Calculated properties

BiIr2O6 (bismuth iridium oxide) in #162, 193Ir Mössbauer spectrum by r²SCAN -> quadrupole splitting (Ir) 1.03 mm/s, field gradient Vzz (Ir) 6.69 ×10²¹ V/m², field gradient's asymmetry (Ir) 0.00
BiInS2 (bismuth indium sulfide) in #160 by r2SCAN+rVV10 -> rms displacement at 298 K (Bi, c) 0.128 Å, rms displacement at 298 K (Bi, perpendicular to c) 0.102 Å, rms displacement at 298 K (In, c) 0.151 Å, rms displacement at 298 K (In, perpendicular to c) 0.158 Å, rms displacement at 298 K (S, c) 0.124 Å, rms displacement at 298 K (S, perpendicular to c) 0.108 Å
KTiS2 (potassium titanium sulfide) in #166 by r2SCAN+SOC -> orbital moments (spins along a, Ti) -0.019 μB
Cs4CuAuP2 in C2/m, 197Au Mössbauer spectrum by r2SCAN+rVV10 -> quadrupole splitting (Au) -6.52 mm/s, field gradient Vzz (Au) -61.4 ×10²¹ V/m², field gradient's asymmetry (Au) 0.07